Computed values

* CsAu₃S₂ (P3̄m1, trigonal), neutral point defect Oᵢ, 36-atom cell: r2SCAN0 calculated widest gap near the Fermi level 3.493 eV, calculated gap between filled and empty levels 3.493 eV
* La₅ScAs₂S (Cm, monoclinic): r2SCAN meta-GGA density of states within about 0.4 eV of the Fermi level 1.014 states/eV per atom, shear modulus (Hill average) 22.01 GPa, Young's modulus (Hill average) 57.05 GPa, energy of mixing from Sc6As2S and La6As2S in the C2/m structure 50.63 meV/atom, Poisson's ratio (Hill average) 0.296, longitudinal speed of sound in a polycrystal 3.609 km/s
* ScZr₂Co(100) surface (Pnma, orthorhombic), 9.2 Å film: HSE06 hybrid DFT density of states within about 0.2 eV of the Fermi level 0.840 states/eV per atom
* Sr₂ZnGa₃Al₄ (P4̄m2, tetragonal), neutral point defect V_Sr, 40-atom cell, from the pure elements: HSE06 hybrid DFT (remark: doubtful: it includes the strain energy of another functional's geometry) defect formation energy 3.04 eV
* CsMgI3 (P63/mmc), (10-10) surface, 7.0 Å film: r2SCAN+D4 ionization potential 5.58 eV
* V₃Mo₅ (P4/mmm, tetragonal): r2SCAN-L density of states within about 0.4 eV of the Fermi level 0.636 states/eV per atom
* BaLaPd₂P₂(112̄0) surface (P3̄m1, trigonal), 10.5 Å film: HSE06 hybrid DFT calculated band gap 0.00 eV
* GdScSi (I4/mmm): DFT (PBEsol) volume 22.3 Å³ per atom